{"formula": "C₆H₁₆N₂O₇P₂Zn", "sg": "P1̄", "xc": "r²SCAN+rVV10", "nearest-neighbour bond length d(H–O) [Å]": 0.97, "nearest-neighbour bond length d(N–H) [Å]": 1.06, "nearest-neighbour bond length d(H–C) [Å]": 1.09, "nearest-neighbour bond length d(P–O) [Å]": 1.51, "nearest-neighbour bond length d(Zn–O) [Å]": 1.92}
{"formula": "Pt₂Pd₃Mg", "sg": "P2₁/m", "xc": "r2SCAN meta-GGA", "⟨q_Bader⟩(Mg) [e]": 1.62, "⟨q_Bader⟩(Pd) [e]": -0.20, "⟨q_Bader⟩(Pt) [e]": -0.51}
{"formula": "PuSrLi₂O₆", "sg": "R3̄", "xc": "HSE06 hybrid DFT", "calculated bandgap energy [eV]": 2.47}
{"formula": "Pt₃Sr₂", "sg": "Immm", "xc": "r2SCAN meta-GGA", "bare conduction-electron plasma energy E_p [eV]": 3.60, "minimum unscreened plasma energy over polarizations [eV]": 2.38, "energy of the lowest-lying plasmon [eV]": 10.91, "LSPR quality factor −ε′/ε″ (λ = 633 nm)": 0.08, "solar absorptance of an opaque sample [%]": 51, "luminous transmittance of a 10 nm thick film [%]": 43}